First-principles data

trigonal Au3FeC6N6 (P-31m)
functional: WC
remark: doubtful: it includes the strain energy of another functional's geometry
formation energy: 0.49 eV per atom

C10H10Cl4N2Pt (C2/m)
functional: r²SCAN+D3(BJ)
remark: doubtful
hole mass (harmonic mean over directions): 5.084 m_e

orthorhombic SnRb2Sb2 (Ibam)
functional: SevenNet-0+D3(BJ) (machine-learned potential)
shear modulus (Hill average): 6.13 GPa
Young's modulus (Hill average): 15.98 GPa
Poisson's ratio (Hill average): 0.303
longitudinal speed of sound in a polycrystal: 2.264 km/s
transverse speed of sound in a polycrystal: 1.203 km/s
elastic Debye temperature: 115.3 K

FeCoNi2B4 (Pm)
functional: MACE-MPA-0 (machine-learned potential)
bulk modulus: 259 GPa

Pb2VO4 (I4/mmm)
functional: r2SCAN
lowest optical phonon at the zone centre (negative if imaginary): -70.85 cm⁻¹

monoclinic SnSeO5 (C2/c)
functional: HSE06
calculated smallest direct gap: 3.655 eV
median energy of the optical transitions: 10.87 eV

rhombohedral FeNaSb2O6 (R3)
functional: r2SCAN
remark: not the ground state
formation energy: -1.60 eV per atom

monoclinic ordered Pb2SnS1.5Se1.5 (Cm), -1% biaxial strain in the (100) plane
functional: optB88-vdW
calculated band gap: 0.48 eV